Li₃MoO₃F₃ (R3), -1% biaxial strain in the (0001) plane
functional: HSE06
theoretical VBM–CBM gap: 5.6 eV

TiSnPtS₆ (P3m1), +3.6% shear strain between [1-100] and [11-20]
functional: r2SCAN+D3(BJ)
theoretical VBM–CBM gap: 0.4 eV